Computed values

r2SCAN meta-GGA run on zinc-blende GaP in F-43m, hydrogen interstitial (H_i), in the q = +1 charge state finished: d_NN(H–P) = 1.42 Å, d_NN(H–Ga) = 1.90 Å, interatomic distance r between H and its 2nd–4th closest Ga atoms = 3.02 Å, 2nd to 3rd shortest H–P interatomic distance = 3.14 Å